Simulation summary

* Ca2ZnSb2 [Cmc21]: r2SCAN+rVV10 single-crystal elastic constant C44 19.0 GPa, single-crystal elastic constant C55 34.5 GPa, single-crystal elastic constant C66 40.8 GPa
* C$_{4}$H$_{8}$Br$_{2}$O$_{2}$Zn [P2$_{1}$/c, no. 14]: HSE06 theoretical energy band gap 5.92 eV
* C$_{10}$H$_{18}$O$_{2}$ [P2$_{1}$, no. 4]: r2SCAN+rVV10 mean C Bader volume 8.0 Å³, mean H Bader volume 6.4 Å³, mean O Bader volume 16.6 Å³
* strontium tantalum vanadium oxide (Sr$_{2}$TaVO$_{6}$) [P2$_{1}$/c, no. 14]: r2SCAN+U absolute local spin moment on V including SOC 1.47 μ_B
* intermetallic Sc$_{3}$Au$_{2}$Al$_{7}$ [R$\bar{3}$m, no. 166]: r2SCAN bulk modulus B 105 GPa
* La7IrPt4 [Cm]: r2SCAN plasma frequency 2.27 eV, root mean square (RMS) electron velocity on the Fermi surface 2.92 ×10⁵ m/s, bulk resistivity × electron mean free path 29.8 ×10⁻¹⁶ Ω m², lowest free-carrier plasma energy 2.05 eV, largest principal value of ω$_{p}$ 2.51 eV, ρλ product along the best axis 25.0 ×10⁻¹⁶ Ω m²
* rubidium bismuth scandium telluride (Rb$_{2}$BiScTe$_{4}$) [P2/m, no. 10]: r2SCAN+rVV10 a-axis hole mass m$_{h}$,a 0.84 m_e, hole effective mass along [010] 1.1 m_e, effective hole mass along the ab-plane normal 11 m_e
* BaZn2Sn2 [I4/mmm]: r2SCAN heat of formation -0.45 eV atom⁻¹
* intermetallic La$_{3}$MgPt$_{8}$ [R3m, no. 160]: r2SCAN mean interband ε″ (800–2500 nm) 42
* intermetallic La$_{2}$Pd$_{3}$Zn$_{5}$ [Ibam, no. 72]: r2SCAN σ$_{abs}$/V for a small spherical nanoparticle in water at λ = 400–700 nm 25 μm²/μm³, σ$_{abs}$/V for a small spherical nanoparticle in water at λ = 700–1350 nm 4.1 μm²/μm³
* intermetallic Zr$_{2}$Cu [I4/mmm, no. 139]: r2SCAN Zr 4d electron count per atom (filled states) 3.2, occupied Zr 4d band center relative to the Fermi level -1.71 eV, Cu 3d electron count per atom (filled states) 9.7, occupied Cu 3d band center relative to the Fermi level -3.49 eV
* intermetallic YVSn [P4/nmm, no. 129]: r2SCAN wavelength of the reflectance dip 570 nm, reflectance at the dip 40 %